First-principles data

According to HSE06, a B-for-P substitution in cubic AlP (neutral, 2 unpaired electrons) (remark: rough, as its electronic state depends on the k-points; rough, as an atom is too loosely held to be harmonic) has an on-site force constant of B (softest direction) of 3.3 eV/Å², an on-site force constant of B (intermediate direction) of 4.3 eV/Å² and an on-site force constant of B (stiffest direction) of 11.4 eV/Å².